Computed values

Nb2CoPt5 (space group Amm2) by r²SCAN (remark: metallic, and in good metals electrons carry most of the heat) → B/G 2.44, vl 4.87 km s⁻¹, transverse sound velocity 2.50 km s⁻¹, average elastic wave velocity vm 2.80 km s⁻¹, θD 337 K, lower limit of lattice thermal conductivity 0.89 W m-1 K-1
Y5GaSe4 (space group I4/m) by r²SCAN → ħω_p (intraband, unscreened) 3.77 eV, smallest principal Drude plasma energy ħω_p 3.57 eV, lowest plasmon energy 16.18 eV, solar absorptance of an opaque sample 57 %, T_vis of a 10 nm film 50 %, width of the hyperbolic frequency range 0.00 eV
TiTa2Pt (space group P42/mmc) by r²SCAN → shear modulus 117 GPa, elastic modulus (E) 299 GPa, Poisson's ratio 0.27, density ρ 15 g/cm3, inverse volume compressibility 220 GPa, universal anisotropy factor AU 0.39
BaOs2Si2 (space group Fddd) by r²SCAN → R at λ = 450 nm 44 %, R at λ = 550 nm 41 %, R at λ = 633 nm 39 %, R at λ = 650 nm 38 %
TlAg3HfS4 (space group P-43m) by r2SCAN+rVV10 → modulus of the sulfur nuclear quadrupole coupling e²Qq/h 7.31 MHz, highest nuclear quadrupole resonance frequency of sulfur 3.66 MHz
wurtzite LaN (space group P63mc) by r²SCAN → La 5d electron count per atom (filled states) 1.7, La 5d-band center vs. VBM (occupied states) -2.15 eV, La 4f electron count per atom (filled states) 0.2, La 4f-band center vs. VBM (occupied states) -1.55 eV, N 2p electron count per atom (filled states) 3.9, N 2p-band center vs. VBM (occupied states) -1.54 eV
AcGaIrO6 (space group P312) by r²SCAN → magnitude of the spin contribution to the iridium magnetic moment in the presence of SOC 1.06 μB, magnitude of the spin contribution to the oxygen magnetic moment in the presence of SOC 0.16 μB
CrRhP (space group Pnma) by r²SCAN (remark: metallic, and in good metals electrons carry most of the heat) → B/G 1.97, vl 6.29 km s⁻¹, transverse sound velocity 3.46 km s⁻¹, average elastic wave velocity vm 3.86 km s⁻¹, θD 483 K, lower limit of lattice thermal conductivity 1.3 W m-1 K-1
Rb2Li2TiSe4 (space group P42/mcm) by r2SCAN+rVV10 → Rb 4p electron count per atom (filled states) 6.0, Rb 4p-band center vs. VBM (occupied states) -10.76 eV, Ti 3d electron count per atom (filled states) 2.7, Ti 3d-band center vs. VBM (occupied states) -1.91 eV, Se 4p electron count per atom (filled states) 5.0, Se 4p-band center vs. VBM (occupied states) -1.74 eV
Ba3Nb2S7 (space group I4/mmm) by r2SCAN+rVV10 → R at λ = 450 nm 34 %, R at λ = 550 nm 27 %, R at λ = 633 nm 23 %, R at λ = 650 nm 22 %
K2Co3AcF12 (space group R-3) by r2SCAN+U → modulus of the cobalt nuclear quadrupole coupling e²Qq/h 97.7 MHz, highest nuclear quadrupole resonance frequency of cobalt 19.8 MHz, EFG Vzz (Ac) 33.1 ×10²¹ V/m², asymmetry parameter η of the Ac EFG tensor 0.00
MgAgAs (space group Pnma) by r²SCAN → interband part of Im ε(ω) at a photon energy of 3 eV 19, interband part of Im ε(ω) at a photon energy of 5 eV 11
Ti2Ru3Sb2 (space group R3m) by r²SCAN → dE_g/dP -2.2 meV/GPa, theoretical dE_g/d ln V 0.42 eV, theoretical volume deformation potential of the minimum direct band gap -1.24 eV, inverse volume compressibility 193 GPa
Cs3Pb2MgBr9 (space group P-3m1) by r2SCAN+rVV10 shifted to the HSE06 gap → n∞ 1.96, electronic contribution to the dielectric constant 3.85, real part of the complex refractive index at 589 nm 2.05, long-wavelength refractive-index anisotropy 0.001, birefringence at a wavelength of 589 nm 0.002, Vd 14
NiPd5Zn4 (space group P4/mmm) by r²SCAN → average atomic basin volume of nickel from Bader analysis 10.9 Å3, average atomic basin volume of palladium from Bader analysis 16.4 Å3, average atomic basin volume of zinc from Bader analysis 11.1 Å3
TlBeMnTe3 (space group Cmcm) by r2SCAN+rVV10 → magnetic moment 0.7 μB per atom
LaMg2Sn2 (space group I4/mmm) by r²SCAN → density of states at the Fermi level 0.47 per eV per atom
HfCo6Zn6 (space group Immm) by r²SCAN → EFG Vzz (Hf) -6.50 ×10²¹ V/m², asymmetry parameter η of the Hf EFG tensor 0.96, modulus of the hafnium nuclear quadrupole coupling e²Qq/h 530 MHz, highest nuclear quadrupole resonance frequency of hafnium 102 MHz
Ba2AmTaO6 (space group C2/m) by r²SCAN → volume per atom 16 Å3/atom
Y5SnBi4 (space group I4/m) by r2SCAN+rVV10 → EFG Vzz (Sn) 2.29 ×10²¹ V/m², asymmetry parameter η of the Sn EFG tensor 0.00, EFG Vzz (Bi) 1.96 ×10²¹ V/m², asymmetry parameter η of the Bi EFG tensor 0.06, modulus of the bismuth nuclear quadrupole coupling e²Qq/h 20.0 MHz, highest nuclear quadrupole resonance frequency of bismuth 3.34 MHz
Sr2LaZn2 (space group P4/mbm) by r²SCAN → R at λ = 450 nm 49 %, R at λ = 550 nm 63 %, R at λ = 633 nm 61 %, R at λ = 650 nm 60 %
Sr5YIn6 (space group Immm) by r²SCAN → interband part of Im ε(ω) at a photon energy of 0.5 eV 72, interband part of Im ε(ω) at a photon energy of 0.75 eV 39, interband part of Im ε(ω) at a photon energy of 1 eV 28, interband part of Im ε(ω) at a photon energy of 1.25 eV 21, interband part of Im ε(ω) at a photon energy of 1.5 eV 21, interband part of Im ε(ω) at a photon energy of 2 eV 16
PbTe (space group P63/mmc) by r2SCAN+rVV10 → me* (DOS) 0.97 m0, conduction-band effective DOS at room temperature 2.4e+19 cm^-3, energy offset of the second conduction band from the first 0.00 eV, effective mass of holes 0.24 m0, mh* (DOS) 0.44 m0, effective valence band density of states (300 K) 7.4e+18 cm^-3 [lab value: PbTe (halite, Fm-3m): hole mass 0.2 m_e (300 K)]
CaRh4Ga2Si (space group R-3m) by r²SCAN → R at λ = 450 nm 47 %, R at λ = 550 nm 51 %, R at λ = 633 nm 52 %, R at λ = 650 nm 51 %
K2Be2Si3O9 (space group P21/c) by r²SCAN → elastic constant C46 -1.3 GPa
UCuGa (space group P63/mmc) by r²SCAN → density of states at the Fermi level 0.81 per eV per atom
C16H16BrF3O2 (space group P21) by r2SCAN + spin-orbit coupling → spin splitting of the valence band 0.00 meV, spin splitting ΔCB 1 meV
Sn3AsS6 (space group P21/m) by r2SCAN+rVV10 → mean atoms-in-molecules (AIM) charge on Sn 1.36 e, mean atoms-in-molecules (AIM) charge on As 0.85 e, mean atoms-in-molecules (AIM) charge on S -0.82 e
Ba2RhAuAs2 (space group P-6m2) by r2SCAN+rVV10 → shear modulus 30.7 GPa, elastic modulus (E) 80.1 GPa, Poisson's ratio 0.31, density ρ 7.69 g/cm3, inverse volume compressibility 66.6 GPa, universal anisotropy factor AU 0.24
InF (space group P4/nmm) by r2SCAN+rVV10 → ħω_p (intraband, unscreened) 2.33 eV, smallest principal Drude plasma energy ħω_p 1.89 eV, lowest plasmon energy 0.73 eV, threshold photon energy ħω_ib for interband absorption 1.57 eV, width of the transparency window above the plasmon 0.84 eV, solar absorptance of an opaque sample 66 %
HfRuAl (space group Cmcm) by r²SCAN → minimum Ru–Al interatomic distance 2.58 Å, minimum Hf–Ru interatomic distance 2.73 Å
Gd4IrCd (space group F-43m) by r²SCAN → volume dependence of the magnetic moment, ∂ln m/∂ln V 0.09, inverse volume compressibility 61.2 GPa